crystal; space group; case; functional; calculated lowest direct bandgap [eV]
Ga4Al2P3Sb3; P-4m2, no. 115; +1.2% uniaxial strain along [110]; HSE06@PBE; 0.827